Calculated properties

| Compound | Symmetry | System | Theory | Energy relative to the Pbcm order with 33% unlike pairs [meV/atom] |
|---|---|---|---|---|
| SiSeS | Pbcm, no. 57 | Pbcm order with 67% unlike pairs | r2SCAN+D3(BJ) | 1.934 |